First-principles data

compound  space group  system  method  substitutional energy [eV]
trigonal Sc3GaAl2N6  P3m1  C on the N site (CN) (site 6 of 6), 1-in-18 replacement  MACE-MPA-0 (machine-learned potential)  3.0